| compound | method | remark | reaction energy for dissociation at 0 K [eV] |
|---|---|---|---|
| gas-phase dissociation ZrCl2(NMe2)2⁺ → ZrCl2(NMe2)⁺ + NMe2 | ωB97M-V//ωB97X-D3(BJ) | not checked against measurements | 2.74 |